Computed values

double perovskite barium lutetium tantalate | hybrid DFT (HSE06) | calculated minimum direct band gap: 5.05 eV
Al₄₂Ga₆N₄₈ doped with selenium and strained to −1% | VASP (PBEsol, Makov-Payne) | (+/−) CTL depth: -0.127 eV | effective U: 0.363 eV | vertical (optical) ionisation energy: 0.774 eV
tetragonal ScBaSi (P4/nmm) | r2SCAN+rVV10 | formation energy from the elements: -0.58 eV per atom
tetragonal Tl₂Li₂OBr₂ (I4/mmm) | rev-vdW-DF2 | density: 6.20 g/cm3
monoclinic La₃AsS₃ (Cc) | r2SCAN+rVV10 | formation energy from the elements: -2.35 eV per atom
InAs deformed to +1.25% strain | golden rule with model ε(q) on k·p from HSE with spin-orbit coupling, exact exchange interpolated by composition | log₁₀ of the direct h-h-e Auger–Meitner coefficient Cp: -26.62 cm⁶/s
H2N–Si–O–Si(O)(O)–CH3 dimers at +0.5% strain | VASP (PBE, half hole) | O 1s core-level shift: -0.36 eV | Si 2p binding energy shift of the right atom: 3.41 eV
rhombohedral boron monoselenide (BSe) (R3̄m) | r2SCAN+rVV10 | density: 4.59 g/cm3 | energy above the convex hull of competing phases: 12 meV per atom | crystal binding energy relative to isolated atoms: 4.73 eV per atom
trigonal Cd₂I₃ (P3̄m1) | r2SCAN+rVV10 | net spin moment: 0.00 μ_B/atom
fluorite-type In₂Pt(331) surface | r2SCAN+rVV10 | work function: 4.39 eV
tetragonal ThNiN₂ (P4̄2₁m), neutral N vacancy (V_{N}), nitrogen chemical potential at its upper limit | DFT (r2SCAN) | defect formation energy: 0.99 eV
Pb solute in Ir under −0.5 GPa at T = 400 °C | Our DFT code (LDA) (remark: positive pressure is hydrostatic tension) | binding energy between a solute atom and a vacancy: 0.669 eV | solute relaxation volume Ω_rel: 6.96 Å³ | attempt frequency (ν*): 2.07 THz | log₁₀ D_solute (cm²/s): -28.37